Calculated properties

DFT (r2SCAN) gives a (11-20)-oriented slab of AuAgCa2As2 (around 9 angstroms thick, outermost silver swapped out for copper) an EA of 3.41 eV.